β-BaF6Zr by DFT-HSE06 => calculated energy gap 8.83 eV